PBE gives a neutral Se-on-Pb antisite (next to 4 S and 2 Se) in Pb4SeS3 (Pm-3m) (32-atom cell, from the pure elements) (remark: doubtful) a formation energy of 2.5 eV.

PBE predicts that a neutral O vacancy defect (Vac$_{\mathrm{O}}$) (site 1 of 4) in monoclinic LaTaO$_4$ (24-atom host supercell, chemical potentials taken from the elemental phases) has a formation energy of 6.1 eV.